| formula | system | method | remark | result |
|---|---|---|---|---|
| interstitial F in amorphous In-Ga-Zn oxide (In:Ga:Zn = 1:1:2) | at a site where it rests at charge -1 as a fluoride ion, with F bonded to Zn at 2.18 Å, Zn at 2.19 Å, In at 2.35 Å, Zn at 2.37 Å, Fermi level at the conduction band minimum, against ½F2 | HISS | a learned potential made the glass; not checked against measurements; one site in one model | formation energy at charge -1 -3.68 eV |
| Rh(cyclo[CCH2CH2CHCHCH2CH2CH]) adsorbed on Rh(100) | - | optB88-vdW//rev-vdW-DF2 | the same calculation in rev-vdW-DF2 missed its lab check | formation energy w.r.t. Rh(s) + CH4(g) + H2(g) 6.66 eV |
| CH3CH2O on CH2CHCHCH2-precovered Ru(0001) (2.0 CH2CHCHCH2/nm²) | slab area 1.02 × 10⁻¹⁴ cm² per cell | r²SCAN+rVV10//rev-vdW-DF2 | the same calculation in rev-vdW-DF2 missed its lab check on clean surfaces | ΔE_f (vs. CH4(g), H2O(g), H2(g)) 0.96 eV; adsorption energy penalty vs. the clean surface (positive = weaker binding) 0.24 eV |
| adsorbed atomic Mo on Si-terminated Mo3Si(110) precovered with 5.9 × 10¹⁴ O atoms/cm² | slab area 1.35 × 10⁻¹⁴ cm² per cell | rev-vdW-DF2 | this method missed its lab check on clean surfaces; the layer rearranges into a higher form than its reference, and a lower one may exist | ΔE_form vs. Mo(s) 0.87 eV; adsorption energy penalty vs. the clean surface (positive = weaker binding) -0.32 eV |
| an As vacancy near the interface of pseudomorphic Al0.25Ga0.75As on GaAs(001) | 0.7 Å into the GaAs from interface 1, at a site bonded to 4 Ga, Fermi level at the VBM of GaAs, against grey As | HISS | one site in one model; not checked against measurements | formation energy of the defect with charge q = +3 3.03 eV; formation energy of the defect with charge q = +2 3.28 eV; formation energy of the defect with charge q = +1 3.34 eV; formation energy of the defect with charge q = 0 4.34 eV; formation energy of the defect with charge q = -1 5.26 eV |
| H interstitial defect in a-In-Ga-Sn-Zn-O (In:Ga:Sn:Zn = 2:1:1:2 at.) | mean over 3 sites with 1 In + 1 Zn around the site, Fermi level at the conduction band minimum, against ½H2 | HSE06 | a learned potential made the glass; not checked against measurements | formation energy in charge state -1 (hydride configurations only for charge -1) 1.17 eV |
| Rh(cyclo[CCHCHCHCH]) adsorbed on Al/Rh-terminated RhAl(110) precovered with 4.9 AlCl per nm² | 1.01 nm² cell | optB88-vdW//rev-vdW-DF2 | the same calculation in rev-vdW-DF2 missed its lab check on clean surfaces; an adsorbed state may be short-lived | formation energy w.r.t. Rh(s) + CH4(g) + H2(g) 4.91 eV; adsorption energy penalty vs. the clean surface (positive = weaker binding) -1.37 eV |
| near-interfacial C_i defect in the SiO2-on-4H-SiC(11-20) structure | 0.7 Å into the amorphous SiO2 from interface 2, bonded to 1 C + 1 O at charge +2, bonded to 1 O + 2 Si at charge -2, Fermi level at the VBM of 4H-SiC, against graphite | HSE06 | one site in one model; not checked against measurements | formation energy of the defect with charge q = +2 -0.58 eV |